First-principles data

At the r2SCAN+SOC level, n-type carriers in type-II clathrate germanium (remark: The undoped crystal's own electrons and holes change the coefficient by 10 μV/K or more up to 10¹⁸ per cm³ at 900 K, and the second set's often at heavier doping and lower temperature too. Those values hang on the gap, and on giving electrons and holes the same relaxation time. r2SCAN usually makes a gap too narrow. In the DFT code and without spin-orbit coupling, HSE06 gives these bands a gap of 1.43 eV) shows a maximum PF/τ at 300 K of 7.1 ×10¹⁰ W/(m K² s), a maximum PF/τ at 600 K of 19 ×10¹⁰ W/(m K² s) and a maximum PF/τ at 900 K of 33 ×10¹⁰ W/(m K² s).